Simulation summary

1. CaTa2O6 (P4/mmm), on the lattice of SrTa2O6: DFT-r2SCAN bulk modulus 200 GPa
2. cubic BiPtMgLi (F-43m, no. 216): DFT-PBEsol bulk modulus 82 GPa
3. hexagonal AuPt5 (P-62m, no. 189), in the unit cell of Pt5Cu: DFT-PBEsol bulk modulus 349 GPa
4. cubic AgNiMg2 (Fm-3m, no. 225): DFT-HSE06 bulk modulus 77 GPa
5. tetragonal Al2Co3Nb (P4/mmm, no. 123): DFT-r2SCAN bulk modulus 207 GPa
6. MgHfPd2 (Fm-3m): DFT-HSE06 bulk modulus 135 GPa
7. trigonal NiLaO6I (P312, no. 149): DFT-r2SCAN bulk modulus 135 GPa
8. cubic PdCr3 (Pm-3n, no. 223): DFT-r2SCAN bulk modulus 255 GPa
9. rhombohedral ZnAg2La4Mg (R-3m, no. 166): PET-OMat-S (machine-learned potential) bulk modulus 44 GPa
10. double perovskite NbCoSr2O6 (Fm-3m, no. 225): PET-OMAD-S (machine-learned potential) bulk modulus 180 GPa
11. monoclinic InTlK2Sb2 (Cm, no. 8): DFT-HSE06 bulk modulus 19 GPa
12. cubic RhAuMnHf (F-43m, no. 216): DFT-r2SCAN bulk modulus 165 GPa